Simulation summary

We ran r²SCAN+rVV10 on cubic MnPtAgGe [#216] (remark: doubtful: it includes the strain energy of another functional's geometry) and found that its formation energy is -0.2 eV atom⁻¹.
We ran LDA on O3-NaVS2 (remark: not the ground state) and found that its electronic density of states near the Fermi level (within about 0.2 eV) is 1.093 states/eV per atom, its average vF is 0.898 10⁵ m/s and its largest atomic spin magnetic moment is 1.728 μB.
We ran LDA on C14 Laves phase TiFe2 [#194] (biaxially strained by -2.4% in the (0001) plane, cell otherwise fixed) and found that its calculated band gap is 0.0 eV.
We ran PBEsol on monoclinic Sn9Si7 [#8] (+2.4% (001) biaxial strain) and found that its elastic strain energy is 8.418 meV atom⁻¹ and its direction-averaged in-plane stress σip (positive for tension) is 2.019 GPa.
We ran PBEsol on rhombohedral Li2BiNbO6 [#146] (remark: doubtful) and found that its hole effective mass (harmonic mean over directions) is 2.212 m_0.
We ran TPSS on tetragonal Pb2ZrSnO6 [#123] (at p = 8 GPa) and found that its hole effective mass (harmonic mean over directions) is 0.470 m_0.
We ran PBE+U on rhombohedral GdNi3Al9 [#155] and found that its formation energy is -0.5 eV atom⁻¹.
When monoclinic In2S2Se [#9] (-1.5% (001) biaxial strain) is calculated with RPBE, the calculated band gap is 0.3 eV.
We ran SevenNet-0 (machine-learned potential) on rhombohedral AgBiO2 [#166] and found that its lowest zone-center optical phonon frequency (negative if imaginary) is 43.38 cm-1.
When cubic Cs2CdPbBr6 [#225] (+2% (001) biaxial strain) is calculated with PBEsol, the mean atomic volume is 38 Å³ per atom.
When orthorhombic Cd2ZnTe3 [#36] (+1% (010) biaxial strain) is calculated with PBEsol, the lattice parameter a is 4.513 angstrom, the b is 23.12 angstrom, the lattice constant c is 7.439 angstrom, the theoretical density is 5.759 g/cm3, the ⟨dNN⟩ is 2.700 angstrom and the min. Zn–1NN distance is 2.628 angstrom.
We ran PW91 on hexagonal Cu5Sn3 [#187] and found that its calculated band gap is 0.0 eV.